DFT results

Ga<sub>4</sub>V<sub>3</sub>Ta (Cm, no. 8)
functional: DFT (PBEsol)
Θ<sub>D</sub> (elastic): 283.8 K

MnGaSn (I4mm), +1.5% biaxial strain in the (001) plane
functional: mBEEF
net magnetization: 0.00 Bohr magnetons per atom

Ga<sub>2</sub>HgS<sub>2</sub>Se<sub>2</sub> (C2, no. 5), applied [100]–[010] shear of +1.5%
functional: DFT (r2SCAN)
ε(0): 12.0

ZrHf<sub>2</sub>TeS<sub>4</sub>Se (Cm, no. 8)
functional: r2SCAN+D3(BJ)
energy of mixing ΔE<sub>mix</sub> (reference states: Hf<sub>2</sub>ZrS<sub>5</sub>Se and Hf<sub>2</sub>ZrTe<sub>5</sub>Se, both in space group Cm): 6.785 meV/atom

ZrScY<sub>2</sub>P<sub>4</sub> (P2/m, no. 10)
functional: PET-OMAD-S (machine-learned potential)
lowest zone-center optical phonon frequency (negative if imaginary): 122.5 cm^-1

CoTi<sub>2</sub> (I4/mmm, no. 139)
functional: LAK
formation energy from the elements: -0.23 eV/atom

CaAgRbH<sub>4</sub> (I4mm, no. 107), in the RbKCaH<sub>4</sub> lattice
functional: DFT (PBEsol)
lowest zone-center optical phonon frequency (negative if imaginary): -464.9 cm^-1
orientationally averaged electronic relative permittivity ε<sub>r</sub>,∞: 4.414
polarization-averaged long-wavelength refractive index: 2.101
Δn (n<sub>e</sub> − n<sub>o</sub>): -0.083

Cu<sub>3</sub>SrBa<sub>2</sub>O<sub>6</sub> (C2/m, no. 12), (100) biaxial strain, ε = +1.6%
functional: DFT (r2SCAN)
remark: doubtful: the average over energy may be far from the value at the Fermi level itself, and can even change the other way
DOS near E<sub>F</sub> (about ±0.4 eV): 0.210 states/eV per atom

PtCs<sub>2</sub> (Fm-3m, no. 225)
functional: PET-MAD-S 1.6+D3(BJ) (machine-learned potential)
formation energy from the elements: -0.07 eV/atom

ordered Ga<sub>0.5</sub>Al<sub>0.5</sub>BAsP (Pm, no. 6)
functional: DFT (LDA)
formation energy from the elements: -0.09 eV/atom

SrO<sub>4</sub>Cl<sub>2</sub> (Ccce, no. 68)
functional: rVV10
remark: without LO-TO splitting
highest optical phonon frequency at Γ: 780 cm^-1

ZnNb<sub>2</sub> (I4/mmm, no. 139)
functional: PET-OMat-S (machine-learned potential)
incompressibility: 145 GPa

ordered Hf<sub>0.5</sub>Zr<sub>0.5</sub>GeO<sub>4</sub> (Cm, no. 8), under 20 GPa pressure
functional: hybrid DFT (HSE06)
calculated band gap: 6.11 eV

CoB (Pnma, no. 62), (010) biaxial strain, ε = +3%
functional: MACE-MPA-0 (machine-learned potential)
lowest zone-center optical phonon frequency (negative if imaginary): 152.0 cm^-1

HfLa<sub>2</sub>MgO<sub>6</sub> (R3, no. 146)
functional: mBEEF
directionally averaged hole effective mass (harmonic mean): 1.196 m_e

ordered In<sub>0.6</sub>Al<sub>0.4</sub>P<sub>0.4</sub>As<sub>0.6</sub> (R3m, no. 160)
functional: PBE0-1/3
calculated lowest direct bandgap: 2.512 eV